## an O vacancy with added H near the interface of amorphous SiO2 on amorphous InGaZnO4, 0.1 Å into the amorphous SiO2 from interface 2
HSE06 hybrid DFT results
remark: one site in one model; this method missed its lab check
Fermi-contact term A_iso for In-115, atom of highest spin density, q = 0: 6851.3 MHz

## Ga dangling bond (backed by two As and one O) with added SH near the interface of Al2O3 on cation-terminated In0.5Ga0.5As(001), 0.3 Å deep in In0.5Ga0.5As, measured from interface 2, its cation-terminated (001) bottom face adjoining Al2O3
HSE06 hybrid DFT results
remark: one site in one model; the passivant also bonds to other atoms; this method missed its lab check
Fermi-contact term A_iso for In-115, atom of highest spin density, q = -1: 6659.6 MHz